DFT results

| Formula | System | Method | Remark | Result |
|---|---|---|---|---|
| Si(111) with every top Si atom bearing a single H | etch step (*Si)SiHF2 → *SiH + SiF2(g) (SiF2 leaving), 1.15 nm² slab cell | r2SCAN+rVV10 | - | zero-point correction to the activation barrier -0.08 eV; zero-point correction to the reaction energy (to the separated products) -0.09 eV |
| α-cristobalite SiO2(101) at a hydroxyl coverage of 4.9 nm⁻² (one OH per silanol Si) | reaction O-SiH3* + H → O-SiH2* + H2 (hydrogen abstraction by a radical; following O-H* + SiH3(NiPr2) → O-SiH3* + HNiPr2; the grafted Si is bonded to one O of the surface), A_cell = 1.63 nm² | r2SCAN+rVV10 | - | zero-point correction to the activation barrier (from the adsorbed state) -0.01 eV; zero-point correction to the transition-state energy (relative to the separated reactants) 0.02 eV; zero-point correction to the reaction energy (from the separated reactants to the separated products) 0.01 eV |
| H-terminated Si(110) | reaction H* + H* → H2(g) (recombinative desorption) at two bonded surface atoms (Ge-H and Ge-H), in-plane supercell area 1.25 nm² | r2SCAN+rVV10 | other bonds change too; the surface rearranged as it relaxed | zero-point correction to the activation barrier -0.11 eV; zero-point correction to the reaction energy (to the separated products) -0.15 eV |
| H-covered Ge(111) with one adatom bound to each topmost Ge | etch step (*Ge)3GeH + HF(g) → (*Ge)2GeHF + *GeH (HF breaking the Ge-Ge back bond), A_cell = 1.25 nm² | r2SCAN+rVV10 | - | zero-point correction to the activation barrier (from the adsorbed state) -0.10 eV; zero-point correction to the transition-state energy (relative to the separated reactants) -0.06 eV; zero-point correction to the adsorption energy before reaction 0.04 eV; zero-point correction to the reaction energy (from the separated reactants to the product) 0.01 eV |